DFT results

polar o-phase (Pca21) ZrO<sub>2</sub> (001) film with 6 layers of metal ions and vacuum on both sides, polar axis along c, 1×2 supercell (53 Å²) with 2 OH⁻ adsorbed on the positive surface and 2 H⁺ on the negative, 1 Sn substituting for Zr in the positive surface's outermost cation layer / LDA on r2SCAN+rVV10 geometries (remark: the same calculation in r2SCAN+rVV10 missed its lab check) / segregation energy from the film's middle (negative if favorable): -0.513 eV per Sn